V$_2$Ir$_3$Mg (P4/mmm, tetragonal); GGA-PBEsol; formation energy from the elements -0.45 eV atom⁻¹